- Σ29 (423)[11-2] symmetric tilt grain boundary in fcc Rh: r2SCAN meta-GGA (remark: this method missed its lab check) grain boundary energy 1.354 J/m², excess volume per area 0.28 Å
- (21-33) twin boundary in A3 Os: RPBE (remark: the same calculation in r2SCAN missed its lab check) grain boundary energy 2.206 J/m²